{"compound": "VPtS4", "space_group": "C2/m, #12", "method": "r²SCAN+D3(BJ)", "E_form [eV atom⁻¹]": -0.78}
{"compound": "BaCaAu10", "space_group": "Pmmm", "system": "neutral Au vacancy (site 1 of 5), 24-atom cell", "method": "r2SCAN meta-GGA", "D(E) averaged from about 0.4 eV below to about 0.4 eV above E_F [states/eV per atom]": 0.327}
{"compound": "Nb2MoCrN4", "space_group": "Pm", "system": "neutral N vacancy (next to 3 Mo and 3 Nb), 32-atom cell", "method": "HSE12", "total spin moment m_s of the cell [μ_B]": 1.213, "maximum site-projected spin moment [μ_B]": 2.568}
{"compound": "GeSe2", "space_group": "C2/m, #12", "system": "P(Se) defect, 1 out of 24", "method": "GW (G0W0 from r²SCAN)", "calculated widest DOS gap near the Fermi level E_F [eV]": 1.568, "calculated HOMO-LUMO energy gap ΔE_HL [eV]": 1.568, "observed": "undoped GeSe2 (amorphous, glass): optical gap 2.24 eV (approximate)"}
{"compound": "Mg2Rh3In(110) surface", "space_group": "P4/mmm, #123", "system": "d_slab = 8.9 Å", "method": "SCAN+rVV10", "remark": "doubtful: it includes the strain energy of another functional's geometry", "surface energy γ [J m-2]": 1.84}
{"compound": "Cd6Se5Te(10-10) surface", "space_group": "P31m, #157", "system": "d_slab = 6.5 Å", "method": "DFT (PBEsol)", "electron affinity (EA) [eV]": 3.97}
{"compound": "WNi2Cu", "space_group": "P4/mmm, #123", "method": "SevenNet-l3i5 (machine-learned potential)", "modulus of rigidity (Hill average) [GPa]": 76.04, "Hill Young's modulus E_H [GPa]": 207.4, "elastic modulus C11 [GPa]": 402.8, "elastic modulus C12 [GPa]": 213.1, "elastic modulus C13 [GPa]": 218.9, "elastic modulus C33 [GPa]": 255.2}
{"compound": "WMo3P6SbAs", "space_group": "Cm, #8", "method": "HSE12s", "calculated VBM–CBM gap [eV]": 0.00}
{"compound": "BaAu2SiSe4", "space_group": "I222", "method": "HSE06 hybrid DFT", "calculated widest DOS gap near the Fermi level E_F [eV]": 1.652, "calculated HOMO-LUMO energy gap ΔE_HL [eV]": 1.652}
{"compound": "LuY2Fe3Co6", "space_group": "R-3m, #166", "method": "N12", "remark": "doubtful: it includes the strain energy of another functional's geometry", "E_form [eV atom⁻¹]": -0.16}
{"compound": "Ti4GeSi", "space_group": "P4/mcc, #124", "method": "N12", "D(E) averaged from about 0.4 eV below to about 0.4 eV above E_F [states/eV per atom]": 0.729}
{"compound": "Mn4AlC2As(11-20) surface", "space_group": "P-6m2, #187", "system": "d_slab = 5.8 Å", "method": "r2SCAN meta-GGA", "remark": "doubtful", "surface energy γ [J m-2]": 1.60}